InGaSe$_{2}$ [P$\bar{3}$m1, No. 164], 2D form, 1L; PBE+D3(BJ) (remark: doubtful); valence band maximum below the vacuum level 6.0 eV
InGaSb2 [P3m1], (11-20) surface, 4.5 Å film; PBEsol+D3; valence band maximum below the vacuum level 5.1 eV